[optB88-vdW] PtPd₃Ge₂Si₂ [Pm], +4.5% shear deformation between [010] and [001]: density of states within about 0.2 eV of the Fermi level = 0.272 states/eV per atom, energy relative to the unstrained cell = 6.514 meV/atom, shear stress = 2.844 GPa